{"compound": "C on Si's site near the interface of nitrided SiO2 on the polar faces of 4H-SiC", "system": "1.1 Å into the 4H-SiC from interface 2, the C face, (000-1), of 4H-SiC against nitrided SiO2, at a site bonded to 2 C + 2 N", "method": "HISS", "remark": "one site in one model; includes a wider rearrangement of the stack; its rebonding leaves an atom further out short of a bond; the same calculation in HSE06 missed its lab check", "defect level (+1/0) above EV of 4H-SiC [eV]": 1.80}